formula; space group; method; result
BiInTeO6; P-31c; DFT-r2SCAN; "density ρ 7.32 g/cc; signed distance to the hull of all other phases (positive above) 22 meV atom⁻¹; cohesion energy 4.07 eV/atom"
BaSrSiS4; Pnma; DFT-r2SCAN; "density ρ 3.61 g/cc; signed distance to the hull of all other phases (positive above) 27 meV atom⁻¹; cohesion energy 4.75 eV/atom"
HfMoTe4; Pmn21; r2SCAN+D4; "density ρ 7.37 g/cc; total density of states (TDOS) at E_F 0.421 per eV per atom"
Cs2MgI2Br2; I4/mmm; DFT-r2SCAN; "density ρ 3.82 g/cc; signed distance to the hull of all other phases (positive above) 75 meV atom⁻¹; cohesion energy 2.87 eV/atom"
Mn2Fe7Si3; P-3m1; DFT-r2SCAN; "density ρ 7.32 g/cc; signed distance to the hull of all other phases (positive above) 82 meV atom⁻¹; cohesion energy 4.60 eV/atom; total density of states (TDOS) at E_F 0.71 per eV per atom"
Sr3LaAsSe3; I-43m; r2SCAN+rVV10; "density ρ 4.90 g/cc; signed distance to the hull of all other phases (positive above) 33 meV atom⁻¹; cohesion energy 4.87 eV/atom"
Cu5Ga2Al3O10; C2/m; DFT-r2SCAN; "density ρ 5.63 g/cc; signed distance to the hull of all other phases (positive above) 7 meV atom⁻¹; cohesion energy 5.17 eV/atom"
Rh2Mo3O12; R-3; DFT-r2SCAN; "density ρ 3.98 g/cc; signed distance to the hull of all other phases (positive above) 12 meV atom⁻¹; cohesion energy 5.36 eV/atom"
Mg14W14N28H; P-6; DFT-r2SCAN; "density ρ 10.05 g/cc; cohesion energy 5.77 eV/atom; total density of states (TDOS) at E_F 0.112 per eV per atom"
HfFe2B4; Immm; DFT-r2SCAN; "density ρ 8.63 g/cc; signed distance to the hull of all other phases (positive above) 129 meV atom⁻¹; cohesion energy 6.26 eV/atom; total density of states (TDOS) at E_F 0.28 per eV per atom"
Ti6PdZn; Pm-3; r2SCAN+rVV10; "density ρ 5.98 g/cc; signed distance to the hull of all other phases (positive above) 10 meV atom⁻¹; cohesion energy 4.69 eV/atom; total density of states (TDOS) at E_F 1.00 per eV per atom"
NaGaOS; Cmc21; r2SCAN+rVV10; "density ρ 3.47 g/cc; signed distance to the hull of all other phases (positive above) -25 meV atom⁻¹; cohesion energy 4.17 eV/atom"
Ti3Fe4Si; Im-3m; DFT-r2SCAN; "density ρ 6.86 g/cc; signed distance to the hull of all other phases (positive above) 94 meV atom⁻¹; cohesion energy 5.00 eV/atom; total density of states (TDOS) at E_F 0.08 per eV per atom"
SnTaO4; C2/c; DFT-r2SCAN; "density ρ 7.87 g/cc; cohesion energy 6.29 eV/atom"
NiRh2O4; Fd-3m; r2SCAN+U; "density ρ 7.06 g/cc; signed distance to the hull of all other phases (positive above) 50 meV atom⁻¹"
K2Ni2Si2O7; P63/mcm; r2SCAN+U; "density ρ 4.15 g/cc; signed distance to the hull of all other phases (positive above) 31 meV atom⁻¹"